When the aqueous cleavage of the Si-N bond of Si(OH)3-NHSiF3 (a cluster model of silicon nitride) by water (helped by H3PO4) (3 further explicit waters, etchant at 1 mol/L, associative path) is calculated with ωB97M-V/C-PCM//B3LYP-D4 (remark: this method missed its lab check), the Gibbs free energy of association of the separated reactants into the reactant complex at 25 °C is 12.3 kJ/mol, the ΔG at 25 °C from the separated reactants to the first transition state (Si–O bond formation with hydrogen transfer) is 83.9 kJ/mol, the Gibbs free energy at 25 °C of adduct intermediate Int1 referenced to the infinitely separated reactants is 65.4 kJ/mol, the Gibbs free energy of the second intermediate (adduct) relative to the separated reactants at 25 °C is 45.5 kJ/mol and the product-complex free energy at 25 °C, referenced to the free reactants is -3.2 kJ/mol.
We ran TASK on B_Si–H near the interface of HfO2/SiO2 on Si0.75Ge0.25(001) biaxially strained to Si (7.3 Å from interface 1 into the Si0.75Ge0.25, whose upper (001) face abuts SiO2) (remark: one site in one model; one charge is only metastable; the passivant doesn't stay bonded at the defect; the same calculation in HSE06 missed its lab check) and found that its (0/-2) charge transition level above the VBM of Si0.75Ge0.25 is 1.10 eV and its (-1/-2) charge transition level above the VBM of Si0.75Ge0.25 is 1.08 eV.
We ran HSE06 on a complex of a S atom occupying an O lattice site and a Zn vacancy in zincite (ZnO) (charge +1, spin 1/2, about C1 symmetry, nucleus: Zn with 4 O at 1.94 to 1.98 Å, 3.57 Å from the atom with the most spin) (remark: the isotropic part lacks core polarization) and found that its ⁶⁷Zn A-tensor principal value closest to zero is -4.78 MHz, its zinc-67 hyperfine interaction along the principal axis of intermediate coupling strength is -6.66 MHz and its largest-magnitude principal value of the ⁶⁷Zn hyperfine tensor is -8.38 MHz.
We ran HSE06 on a complex of a Ba atom occupying a Hf lattice site and a W atom occupying a Hf lattice site in monoclinic HfO2 (space group P21/c, #14) (charge +1, spin 1/2, about C1 symmetry, nucleus: O with 3 Hf at 2.05 to 2.12 Å, 2.65 Å from the atom with the most spin) (remark: a lower, rearranged state exists) and found that its Fermi contact hyperfine coupling a_iso of ¹⁷O is -6.52 MHz, its ¹⁷O anisotropic hfi parameter (A∥ − a)/2 is -4.21 MHz, its ¹⁷O quadrupole coupling constant is -0.72 MHz, its quadrupolar asymmetry parameter ηQ is 0.60, its ∫(ρ↑ − ρ↓) dV over the atom's Voronoi cell is 0.023 electrons and its l = 0 projected spin population in the atom's PAW sphere is 0.001 electrons.
We ran r2SCAN on an O atom (bonded to 3 Ga at 1.81 to 1.95 Å) in amorphous In-Ga-Zn oxide (In:Ga:Zn = 1:4:1) (defect-free, quenched sample 7) (remark: such values missed their lab check; a learned potential made the glass) and found that its ¹⁷O QCC (C_Q) is 6.03 MHz and its ηQ is 0.26.
When Ru (space group P63/mmc, #194) (pure shear stress on the (0001) plane in the [2-1-10] direction) is calculated with r2SCAN (remark: past the first instability in r2SCAN), the length of the most stretched Ru–Ru bond at 10.5% shear strain is 2.785 Å, the length of the most stretched Ru–Ru bond at 14% shear strain is 2.847 Å, the length of the most stretched Ru–Ru bond at 15.9% shear strain is 2.883 Å, the length of the most stretched Ru–Ru bond at 17.5% shear strain is 2.915 Å, the length of the most stretched Ru–Ru bond at 18.4% shear strain is 2.933 Å and the length of the most stretched Ru–Ru bond at 19.2% shear strain is 2.952 Å.
When the gas-phase oxidative addition Rh(acac)(cod) + N2H4 → Rh(acac)(NH2)2(cod) (acac: acetylacetonate, cod: 1,5-cyclooctadiene) is calculated with ωB97M-V//ωB97X-D3(BJ) (remark: this method missed its lab check on transition metals' reaction enthalpies), the enthalpy of reaction at 298 K is 19.1 kJ/mol, the free enthalpy of reaction ΔrG at 100 °C and 1 bar is 82.4 kJ/mol, the free enthalpy of reaction ΔrG at 200 °C and 1 bar is 99.0 kJ/mol, the free enthalpy of reaction ΔrG at 300 °C and 1 bar is 115.2 kJ/mol and the free enthalpy of reaction ΔrG at 400 °C and 1 bar is 131.0 kJ/mol.
When an O atom (bonded to 2 In and 1 Ga at 1.82 to 2.13 Å) in amorphous In-Ga-O with In:Ga = 1:1 (defect-free quenched configuration #5) is calculated with HSE06 on r2SCAN geometries (remark: such values missed their lab check; a learned potential made the glass), the ¹⁷O QCC (C_Q) is 5.13 MHz.
We ran RPBE//rev-vdW-DF2 on Si adatom on Ni-terminated δ-Ni2Si(100) (b < a < c setting) with 2.9 PF3 nm⁻² preadsorbed (in-plane cell area 1.05 nm²) (remark: the same calculation in rev-vdW-DF2 missed its lab check on clean surfaces; the surface itself rearranges) and found that its coverage-induced change in adsorption energy from the clean surface (positive if weaker) is 0.28 eV.
When a complex of a Ge atom occupying a La lattice site and a Si atom occupying a La lattice site in hexagonal La2O3 (space group P-3m1, #164) (charge -1, spin 1/2, about C1 symmetry, nucleus: La with 7 O at 2.32 to 2.75 Å, 3.86 Å from the atom with the most spin) is calculated with r2SCAN on HSE06 geometries (remark: this charge is never the stable one; the isotropic part lacks core polarization), the ¹³⁹La Fermi contact hyperfine coupling is 12.6 MHz and the anisotropic HF constant b of ¹³⁹La (defined by A∥ = a + 2b) is 1.78 MHz.
When the reaction Te-O + HF → Te-F + H-O of one molecule with one Te-O bond in a-TeO2 (minimum over the sampled bonds of this type) is calculated with r2SCAN+rVV10 (remark: barely checked against measurements; a learned potential made the glass; probably about 0.2 eV too low, to judge by coupled cluster on molecules; the molecule may have easier ways to react), the transition-state energy relative to the gas-phase molecule and pristine glass is -0.26 eV.
We ran TASK on an O vacancy with added H near the interface of amorphous SiO2 on β-Ga2O3(-201) (1.0 Å into the β-Ga2O3 from interface 1) (remark: one site in one model; one charge is only metastable; the passivant doesn't stay bonded at the defect; its depth differs with its charge; the same calculation in HSE06 missed its lab check) and found that its thermodynamic transition level ε(+2/+1) relative to the β-Ga2O3 VBM is -0.12 eV.
We ran transition-state theory on r2SCAN+rVV10 on the reaction O-H* + O-AlMe(OiPr)* → (O)2Al(OiPr)* + CH4 (later ligand exchange; following O-H* + AlMe2(OiPr) → O-AlMe(OiPr)* + CH4; the grafted Al is bonded to one O and one OH of the surface) on Si(100)-2×1 slab with one OH on every dimer atom on one side of the row and one H on every dimer atom on the other (in-plane supercell area of 1.18 nm²) (remark: this method missed its lab check on barriers) and found that its log₁₀(k/s⁻¹) for barrier crossing at 100 °C is 3.4, its log₁₀(k/s⁻¹) for barrier crossing at 200 °C is 5.4, its log₁₀(k/s⁻¹) for barrier crossing at 300 °C is 6.7 and its log₁₀(k/s⁻¹) for barrier crossing at 400 °C is 7.6.
When O vacancy with added H near the amorphous Al2O3/amorphous SiO2 interface (0.5 Å deep in a-SiO2, measured from interface 1) is calculated with HSE06 (remark: one site in one model; the defect moves or rebonds away from this site; includes a wider rearrangement of the stack; not checked against measurements), the detachment energy of hydrogen as a free atom, with the charge state staying at 0 is 1.33 eV, the detachment energy of hydrogen as a free atom, with the charge state staying at -1 is 4.07 eV and the binding energy of H relative to a free H atom (positive if bound), Fermi level at the CBM of amorphous Al2O3 is 2.81 eV.
We ran r2SCAN+rVV10 on the band of the antisymmetric B-Cl stretch of Cl bonded to B (mixed with the skeletal bend at B bonded to two Cl and O; one mode per cell) at the reacting site after the step O-H* + BCl3 → O-BCl2* + HCl on (101)-oriented alpha-cristobalite SiO2 with 4.9 Q3 Si-OH surface sites per nm² (in-plane cell area of 1.6 nm²) (remark: such values missed their lab check in r2SCAN+rVV10; the product may have lower forms) and found that its ν̃_harm is 924 cm⁻¹ and its harmonic frequency of the deuterated isotopologue (D replacing H) is 915 cm⁻¹.
We ran PBEsol on rescaled r2SCAN geometries on decohesion between adjacent (110) planes in BaSnO3 (space group Pm-3m, #221) (ideal cubic perovskite, cut sharing one atomic plane between the two sides, O terminating both halves) (remark: not checked against measurements; this cut was chosen for its relaxed work, and a flat one may break fewer bonds) and found that its sum of the unrelaxed surface energies of the two cleavage faces (γ1 + γ2) is 3.68 J/m^2 and its rigid-block cohesive strength estimated at the separation of maximum traction in r2SCAN is 24.1 GPa.
When Ir(CH2CHCH2)3 on NH/Ir(211) at a precoverage of 7.7 NH/nm² (in-plane cell area 1.82 nm²) is calculated with RPBE//rev-vdW-DF2 (remark: the same calculation in rev-vdW-DF2 missed its lab check on clean surfaces), the adsorption energy (negative values indicate binding) is 1.72 eV and the coverage-induced change in adsorption energy from the clean surface (positive if weaker) is 4.58 eV.
We ran rev-vdW-DF2 on the reaction Ti(CH3)Cl3* → Ti(CH3)Cl2* + Cl* on Si-terminated C54-TiSi2(111) precovered with 5.9 I per nm² (1.36 nm² cell) (remark: this method missed its lab check on clean surfaces' barriers; the layer has a lower arrangement that the search missed; it binds differently on the clean surface) and found that its change in transition-state energy from the clean surface, with both energies relative to the gas is 0.24 eV.
When the reaction Al(dmae)2* + F* + Hdmae(g) → Al(dmae)3* + HF(g) (dmae = 2-dimethylaminoethoxide) at the added Al atom (originally bonded to 5 F) on α-AlF3(01-12) with one added AlF3 unit (1.92 nm² cell) is calculated with ωB97M-V//r2SCAN+rVV10 (remark: not checked against measurements), the reaction energy for uptake of the ligand is -0.35 eV.
We ran RPBE on the substitutionally Cd-doped Σ9 (221)[1-10] symmetric tilt boundary in fcc Al (Cd at one atom per 0.48 nm² of GB, loading along the GB normal at 0 K, no Poisson relaxation, 80-site bicrystal cell, narrowest dimension 5.6 Å, GB separation 14 Å, strain from clean bicrystal length L0, σ > 0 in tension) and found that its stress along the loading direction at 13.5% strain is 4.7 GPa and its stress along the loading direction at 15% strain is 5.1 GPa.
We ran PBEsol on HSE06 geometries on a complex of a Li atom occupying an Al lattice site and a Ti atom occupying an Al lattice site in w-AlN (charge 0, spin 1/2, about Cs symmetry, nucleus: Al with 4 N at 1.87 to 1.91 Å, 1.89 Å from the atom with the most spin, mean of 2 alike) and found that its aluminum-27 nuclear quadrupole coupling eQV_zz/h is 5.11 MHz and its ∫(ρ↑ − ρ↓) dV over the atom's Voronoi cell is -0.001 electrons.
We ran HISS on interstitial H near the interface of Al2O3 on In-terminated InP(001) (4.4 Å into the amorphous Al2O3 from interface 1, the upper cation-terminated (001) face of InP against Al2O3, bonded to 1 O at charge +1, bonded to 2 Al at charge -1) (remark: one site in one model; its depth differs with its charge; the same calculation in HSE06 missed its lab check) and found that its U_eff (q = 0) is -3.78 eV.
When a Si atom (bonded to 1 N at 1.85 Å and 3 Si at 2.33 to 2.45 Å; bonded to the added N; 2.4 Å into the Si from the interface) at a Si dangling bond (backed by three Si) with N in place of the Si (charge 0; 1.8 Å into the Si from the interface) in a stack of crystalline Si(001) with a nitrided SiO2 overlayer is calculated with HSE06 (remark: one small model of the interface), the ground-state Si partial charge from intrinsic atomic orbitals is 0.35 e.
We ran r2SCAN on an O atom (bonded to 1 In, 1 Ga and 1 Zn; 3.65 Å from the defect) at interstitial H (charge +1; as a hydroxyl; nearest metals Zn at 2.5 Å, In at 2.7 Å, Zn at 2.7 Å, In at 2.8 Å and Ga at 3.1 Å) in amorphous InGaZnO_x (In/Ga/Zn molar ratio 2/3/1) (remark: such values missed their lab check; a learned potential made the glass; includes a lasting rearrangement of the glass) and found that its ¹⁷O QCC (C_Q) is 4.55 MHz and its ηQ is 0.81.